Computed values

HSE06 gives lanthanum on the zirconium site complexed with a missing oxygen atom in HfZrO<sub>4</sub> (space group Pc) (polar orthorhombic phase, Hf and Zr in alternate (001) planes, charge 0, spin 1/2, on the O site with 1 Hf and 2 Zr at a mean 2.11 Å, about C1 symmetry, nucleus: Hf with 7 O at 2.03 to 2.26 Å, 3.51 Å from the atom with the most spin) (remark: the isotropic part lacks core polarization) a ¹⁷⁷Hf principal hyperfine coupling constant (smallest in magnitude) of 20.8 MHz, a principal component of A(¹⁷⁷Hf) with the second-largest magnitude of 21.5 MHz and a ¹⁷⁷Hf principal hyperfine coupling constant (largest in magnitude) of 23.2 MHz.
HSE06 gives an iridium interstitial in monoclinic HfO<sub>2</sub> (charge +2, spin 1/2, about Ci symmetry, nucleus: Hf with 7 O at 2.04 to 2.26 Å, 3.78 Å from the atom with the most spin, mean of 2 alike) (remark: hardly checked against measurements for such a metal; the isotropic part lacks core polarization) a ¹⁷⁷Hf principal hyperfine coupling constant (smallest in magnitude) of -1.63 MHz, a principal component of A(¹⁷⁷Hf) with the second-largest magnitude of -1.77 MHz and a ¹⁷⁷Hf principal hyperfine coupling constant (largest in magnitude) of -1.94 MHz.